Calculated properties

orthorhombic BaInSn (space group Imm2, No. 44)
functional: r2SCAN
Drude plasma energy ħΩ_p: 1.37 eV
Fermi velocity vF (rms): 4.78 ×10⁵ m/s
resistivity–mean free path product (ρλ): 133 ×10⁻¹⁶ Ω m²
ħω_p,min: 1.14 eV
largest principal plasma frequency: 1.56 eV
electrical resistivity times electron mean free path (ρ·λ) for transport along the best axis: 108 ×10⁻¹⁶ Ω m²

triclinic RbSnS3 (space group P-1, No. 2)
functional: r2SCAN+rVV10
Vzz at the Rb nucleus: 2.42 ×10²¹ V/m²
η of the EFG at Rb: 0.17
modulus of the rubidium nuclear quadrupole coupling e²Qq/h: 7.81 MHz
highest-frequency Rb NQR line: 3.92 MHz
Vzz at the Sn nucleus: -5.34 ×10²¹ V/m²
η of the EFG at Sn: 0.33

tetragonal Pt2AgZn3 (space group P4/mmm, No. 123)
functional: r2SCAN
interband part of Im ε(ω) at a photon energy of 0.5 eV: 48
interband part of Im ε(ω) at a photon energy of 0.75 eV: 29
interband part of Im ε(ω) at a photon energy of 1 eV: 27
interband part of Im ε(ω) at a photon energy of 1.25 eV: 21
interband part of Im ε(ω) at a photon energy of 1.5 eV: 15
interband part of Im ε(ω) at a photon energy of 2 eV: 11

rhombohedral HgVF6 (space group R-3, No. 148)
functional: r2SCAN
modulus of elasticity in shear: 10.7 GPa
Young's modulus (Y): 27.7 GPa
ν: 0.30
mass density: 5.43 g/cm3
bulk modulus: 21.8 GPa
A^U: 5.8

tetragonal Na4PbS4 (space group P-421c, No. 114)
functional: r2SCAN
Vzz at the Na nucleus: -0.82 ×10²¹ V/m²
η of the EFG at Na: 0.72
modulus of the sodium nuclear quadrupole coupling e²Qq/h: 2.07 MHz
highest-frequency Na NQR line: 1.12 MHz
Vzz at the Pb nucleus: 7.35 ×10²¹ V/m²
η of the EFG at Pb: 0.00

monoclinic YMg9Zn3 (space group C2/m, No. 12)
functional: r2SCAN
abs. cross section per particle volume (small sphere in water, 400–700 nm): 9.5 μm²/μm³
abs. cross section per particle volume (small sphere in water, 700–1350 nm): 2.6 μm²/μm³

orthorhombic SrRuIn4 (space group Cmcm, No. 63)
functional: r2SCAN
hyperbolic bandwidth: 0.00 eV
mean interband ε″ (800–2500 nm): 44

CsYbSe2 (space group P63/mmc)
functional: r2SCAN+rVV10
unscreened Drude ħω_p: 1.16 eV
lowest plasmon frequency: 13.62 eV
solar-weighted absorptance of an optically thick sample: 83 %
luminous transmittance of a 10 nm thick film: 92 %
mean interband ε″ (800–2500 nm): 2.8

Ho5S7 (space group C2/m)
functional: r2SCAN
average volume of holmium atoms by Bader partitioning: 15.4 Å^3
average volume of sulfur atoms by Bader partitioning: 27.4 Å^3

C11H9CuIN3O (space group P-1)
functional: r2SCAN+rVV10
average volume of copper atoms by Bader partitioning: 14.1 Å^3
average volume of carbon atoms by Bader partitioning: 10.3 Å^3
average volume of oxygen atoms by Bader partitioning: 16.2 Å^3
average volume of nitrogen atoms by Bader partitioning: 13.7 Å^3
average volume of hydrogen atoms by Bader partitioning: 6.3 Å^3
average volume of iodine atoms by Bader partitioning: 47.3 Å^3

tetragonal ordered TiGa0.2Al0.8 (space group P4/mmm, No. 123)
functional: r2SCAN
per-atom electron population of the occupied Ti(3d) states: 3.0
centroid of the occupied Ti 3d PDOS (EF = 0): -1.38 eV
per-atom electron population of the occupied Ga(4s) states: 1.1
centroid of the occupied Ga 4s PDOS (EF = 0): -6.93 eV
per-atom electron population of the occupied Ga(4p) states: 2.4
centroid of the occupied Ga 4p PDOS (EF = 0): -3.22 eV

triclinic C4H6ClLiO6 (space group P-1, No. 2)
functional: r2SCAN + SOC
VB spin splitting: 0.00 meV
valence-band linear Rashba/Dresselhaus spin-splitting coefficient: 0.00 eV Å
spin splitting ΔCB: 0.00 meV
conduction-band spin-splitting constant α: 0.00 eV Å